{"formula": "tetragonal Mg6GaSn", "sg": "P4/mmm, No. 123", "case": "aluminum atom occupying a tin lattice site (Al_Sn), sublattice concentration 1/8", "xc": "LDA", "D(E) averaged from about 0.4 eV below to about 0.4 eV above EF [states/eV per atom]": 0.338}
{"formula": "trigonal LiLuTe2", "sg": "P-3m1, No. 164", "case": "(11-20) facet, t_film = 8.4 Å", "xc": "LDA", "calculated band gap Eg [eV]": 1.63}
{"formula": "monoclinic Fe2Nb2O7", "sg": "C2/m, No. 12", "case": "(010) facet, t_film = 4.0 Å", "xc": "HSEsol", "highest spin moment of any atom [Bohr magnetons]": 3.579}
{"formula": "MgHfTi2O7", "sg": "C2", "case": "neutral Hf-on-Ti antisite, 33-atom cell, from the pure elements", "xc": "SevenNet-l3i5 (machine-learned potential)", "energy of formation [eV]": -0.79}
{"formula": "trigonal InSiTe3", "sg": "P-31m, No. 162", "case": "platinum atom occupying an indium lattice site (Pt_In), sublattice concentration 1/6", "xc": "TASK", "calculated widest gap in the density of states around EF [eV]": 0.909, "calculated gap between the highest occupied and lowest unoccupied levels [eV]": 0.000}
{"formula": "monoclinic Ti7MoCN3", "sg": "Cm, No. 8", "case": "neutral titanium monovacancy (V_Ti) (site 6 of 7), periodic cell with 36 atoms", "xc": "r2SCAN", "D(E) averaged from about 0.4 eV below to about 0.4 eV above EF [states/eV per atom]": 0.547}
{"formula": "Ge2Si", "sg": "C2", "case": "neutral Ge vacancy (site 2 of 4), 24-atom cell, Si-rich", "xc": "r2SCAN", "energy of formation [eV]": 2.78}
{"formula": "monoclinic ScHf2NbO8", "sg": "C2, No. 5", "case": "nitrogen atom occupying an oxygen lattice site (N_O) (4-fold site), sublattice concentration 1/16", "xc": "HSE06", "ΔE_sub [eV]": 5.46}
{"formula": "NbV5Mo2", "sg": "I4/mmm", "xc": "HSE12", "D(E) averaged from about 0.4 eV below to about 0.4 eV above EF [states/eV per atom]": 1.019}
{"formula": "monoclinic AuSnSbTe3", "sg": "P21/m, No. 11", "case": "(010) facet, t_film = 6.4 Å", "xc": "PBEsol", "valence band maximum below the vacuum level [eV]": 4.82}
{"formula": "CaCuO2", "sg": "P4/mmm", "case": "Cd substituting for Cu, 25% Cd", "xc": "PBEsol+DMFT", "maximum dynamically screened moment of a d shell in the paramagnetic state [Bohr magnetons]": 0.339, "largest instantaneous d-shell magnetic moment [Bohr magnetons]": 0.893}
{"formula": "tetragonal Ti6MoCu", "sg": "I4/mmm, No. 139", "case": "(100) facet, t_film = 4.3 Å", "xc": "r2SCAN", "calculated band gap Eg [eV]": 0.00}